MGGAC run on RuI3 (P-31m), two-dimensional (2D) nanosheet, 2-layer finished: calculated band gap = 0.0 eV
LDA run on NaSO2 (P2/c), (001) face, 14.4 Å thick layer (remark: doubtful: it includes the strain energy of another functional's geometry) finished: surface energy = 0.6 J/m2
rev-vdW-DF2 run on Nb2AlC MAX phase (P6_3/mmc), Br(C) center, 1/8 substitution (remark: doubtful: it includes the strain energy of another functional's geometry) finished: substitution energy = 5.4 eV
PBEsol+DMFT run on B2 ZrCo (Pm-3m), (110) surface, 6.7 Å film (remark: not the ground state) finished: largest lasting moment of a d shell in the paramagnet = 0.370 μB, largest instantaneous moment of a d shell = 1.515 μB, mass enhancement of the quasiparticles = 1.386
r2SCAN+SOC run on Ca2RhIn3 (P63/mmc), neutral In interstitial, 36-atom cell finished: density of states within about 0.4 eV of the Fermi level = 0.407 states/eV per atom
r²SCAN run on Mg2IrCuO6 (R3), V(Cu) (q = 0) center, calculated in a cell of 40 atoms finished: density of states within about 0.4 eV of the Fermi level = 0.588 states/eV per atom
LDA run on CaTi2N3 (Immm), (100) face, 9.9 Å thick layer (remark: doubtful: it includes the strain energy of another functional's geometry) finished: surface energy = 2.1 J/m2
vdW-DF3-opt1 run on CaCuIn2 (Cmcm), (010) face, 10.6 Å thick layer finished: density of states within about 0.2 eV of the Fermi level = 0.374 states/eV per atom
r²SCAN run on Ta4W5 (P-3m1), (10-10) face, 3.9 Å thick layer finished: work function = 4.2 eV
r²SCAN run on Na2TlNbO4 (I-42m), neutral O vacancy, 32-atom cell finished: median energy of the optical transitions = 6.521 eV
HISS+SOC run on La3Al4Ge2 (C2/m) finished: calculated band gap = 0.0 eV
r²SCAN run on CsYMnBr6 (P312), (11-20) face, 7.0 Å thick layer finished: largest spin moment on one atom = 4.474 μB